DFT results

Pd2AgCuIn(11-20) surface (R3m), 8.7 Å thick film | HSEsol (remark: doubtful: the cells may differ in a second way, such as a distortion that only some of them made, so their differences needn't come from the stated change) | work function: 4.27 eV
BaPd2P4(100) surface (I4/mmm), 6.8 Å thick film | PBEsol | work function: 4.05 eV
Co8Ga(001) surface (I4/mmm), 7.0 Å thick film | SOGGA | work function: 4.65 eV
LaPdSn2(100) surface (Cmcm), 4.5 Å thick film | HISS | work function: 3.87 eV
Gd2B3C2(100) surface (Cmmm), 8.5 Å thick film | r2SCAN | work function: 3.60 eV
Y3RhPd2InSn2(110) surface (Amm2), 7.1 Å thick film | r2SCAN+SOC | work function: 3.49 eV
Mg2Ti4CN(11-20) surface (P-3m1), 4.6 Å thick film | r2SCAN | work function: 3.44 eV
beta-niobium hemicarbide(11-20) surface (P-31m), 10.8 Å thick film | rev-vdW-DF2 | work function: 3.63 eV
Hf5VRu4 (P4/mmm), (110) surface, 9.1 Å film | PBEsol (remark: doubtful) | work function: 4.32 eV
V5Al2(100) surface (C2/m), 9.1 Å thick film | HSE06 | work function: 3.92 eV
Fe6Pt5Ni(001) surface (Immm), 16.9 Å thick film | PBEsol | work function: 5.08 eV
Rh2AgZn3(010) surface (Cmmm), 19.0 Å thick film | vdW-DF3-opt1 | work function: 5.01 eV
SrCaAuAl(110) surface (Amm2), 10.9 Å thick film | LDA | work function: 3.30 eV
Fe6PtPdNi2(110) surface (P4mm), 7.5 Å thick film | BEEF-vdW | work function: 4.79 eV
NbW8, (100) film, about 10 Å thick, with Mo for the outermost W | HSE06 | work function: 3.85 eV
WPtNi (I4mm), (110) surface, 9.6 Å film | r2SCAN | work function: 4.88 eV